First-principles data

LDA (VWN) run on ZnPb3STeSe2 (space group Amm2, no. 38) (remark: doubtful: it includes the strain energy of another functional's geometry) finished: alloy formation enthalpy from the Amm2 parent compounds Pb3ZnSTe3 and Pb3ZnSSe3 = 36.29 meV/atom